Computed values

Task: estimate the r2SCAN+rVV10 result for orthorhombic IrI2Br2 (space group Immm, No. 71).
Answer: density ρ 6.15 g cm⁻³, E_hull (compound itself excluded from the hull) 98 meV atom⁻¹, energy of cohesion 2.86 eV/atom and total density of states (TDOS) at EF 0.27 per eV per atom

Q: What does r²SCAN give for ScPdGe (space group P-62m)?
A: The density ρ is 7.25 g cm⁻³, the E_hull (compound itself excluded from the hull) is -59 meV atom⁻¹, the energy of cohesion is 4.98 eV/atom and the total density of states (TDOS) at EF is 0.59 per eV per atom.